DFT results

According to r²SCAN, Nb6GeC3 in P2_1/m, no. 11 has a formation energy of -0.5 eV per atom.

According to r²SCAN, Lu2RuCu3Si4 in P-4m2, no. 115 has a formation energy of -0.6 eV per atom.

At the r²SCAN+rVV10 level, Y2CTe in P6_3/mmc, no. 194 shows a formation energy of -1.1 eV per atom.

At the r²SCAN level, SrLaZnRuO6 in Pc, no. 7 shows a formation energy of -2.4 eV per atom.

According to r²SCAN, HfSb in P6_3/mmc, no. 194 has a formation energy of -0.5 eV per atom.

According to r²SCAN, Ni15Zn4Sb in P4/mmm, no. 123 has a formation energy of -0.1 eV per atom.

At the r²SCAN level, Ag2SiP2 in I-42d shows a formation energy of 0.1 eV per atom.

At the r²SCAN+rVV10 level, Lu4AgHg3 in I4/mmm, no. 139 shows a formation energy of -0.5 eV per atom.